{"formula": "Sr2SiH8", "sg": "C2/m", "xc": "r2SCAN", "reciprocal of the direction-averaged inverse hole effective mass [m0]": 2.275}
{"formula": "LiAuH2S2", "sg": "Pm", "case": "at 6 GPa", "xc": "r2SCAN", "reciprocal of the direction-averaged inverse hole effective mass [m0]": 0.329}
{"formula": "monoclinic C10H8P3O6V", "sg": "C2, #5", "xc": "r²SCAN+D3(BJ)-ATM", "remark": "doubtful", "reciprocal of the direction-averaged inverse hole effective mass [m0]": 3.759}
{"formula": "monoclinic In2AlPAs2", "sg": "Pm, #6", "xc": "PBEsol", "reciprocal of the direction-averaged inverse hole effective mass [m0]": 0.092}
{"formula": "monoclinic BaAs3", "sg": "P21/c, #14", "case": "on the lattice of BaP3", "xc": "PBEsol", "reciprocal of the direction-averaged inverse hole effective mass [m0]": 0.596, "median of the energy distribution of optical transitions [eV]": 2.328}
{"formula": "tetragonal BaCuPSe4", "sg": "I-4, #82", "xc": "PBEsol+D3(BJ)", "reciprocal of the direction-averaged inverse hole effective mass [m0]": 0.575}
{"formula": "BiS2", "sg": "C2/m", "case": "at 4 GPa", "xc": "r2SCAN", "remark": "doubtful", "reciprocal of the direction-averaged inverse hole effective mass [m0]": 0.319}
{"formula": "monoclinic AsCl5", "sg": "C2/m, #12", "case": "at 0.5 GPa", "xc": "rev-vdW-DF2", "remark": "doubtful", "reciprocal of the direction-averaged inverse hole effective mass [m0]": 1.873}
{"formula": "hexagonal ordered Rb0.5K0.5BaSb", "sg": "P-6m2, #187", "xc": "PBEsol", "remark": "doubtful: the gap is so narrow that the bands may be inverted", "reciprocal of the direction-averaged inverse hole effective mass [m0]": 0.154}
{"formula": "K2SnAs2", "sg": "Ibam", "case": "+1.6% uniaxial strain along [010], other dimensions held", "xc": "r2SCAN", "remark": "doubtful", "reciprocal of the direction-averaged inverse hole effective mass [m0]": 1.446}
{"formula": "monoclinic KLiTeBr4Cl2", "sg": "C2, #5", "xc": "LDA", "remark": "doubtful", "reciprocal of the direction-averaged inverse hole effective mass [m0]": 5.520}
{"formula": "T-YNbO4", "case": "+2% biaxial strain in the (001) plane", "xc": "r2SCAN", "remark": "doubtful", "reciprocal of the direction-averaged inverse hole effective mass [m0]": 1.868}
{"formula": "trigonal Mg3N2", "sg": "P-3m1, #164", "case": "+1.5% biaxial strain in the (11-20) plane", "xc": "r2SCAN", "reciprocal of the direction-averaged inverse hole effective mass [m0]": 0.464, "strain energy per atom [meV per atom]": 3.349, "avg. in-plane stress (+ = tension) [GPa]": 3.078}
{"formula": "C7H3F2As", "sg": "P21/m", "xc": "r²SCAN+rVV10", "reciprocal of the direction-averaged inverse hole effective mass [m0]": 3.133}
{"formula": "NaLiGeTeO6", "sg": "R3", "case": "+2% biaxial strain in the (0001) plane", "xc": "PBEsol", "remark": "doubtful", "reciprocal of the direction-averaged inverse hole effective mass [m0]": 4.442}
{"formula": "CuAgCdSiSe2Te2", "sg": "C2", "case": "on the lattice of CuAgZnSiSe2Te2", "xc": "PBEsol", "remark": "doubtful: the gap is so narrow that the bands may be inverted", "reciprocal of the direction-averaged inverse hole effective mass [m0]": 0.140}